Simulation summary

Task: estimate the LDA result for rhombohedral Pb₂Zn₃S₂Te₃ (#160).
Answer: hole eff. mass (directional harmonic avg.) 0.326 m_e

Q: What does PBEsol give for cubic Ta₃Si (#221)?
A: The mean atomic volume is 16.5 Å^3/atom.

Task: estimate the Stillinger-Weber (force field) result for rhombohedral CdZn₃S₄ (#160) (at p = 6 GPa).
Answer: mean atomic volume 19.6 Å^3/atom

Task: estimate the HSE06 result for tetragonal BaMgZrSe₄ (#125).
Answer: computed minimum vertical band gap 3.322 eV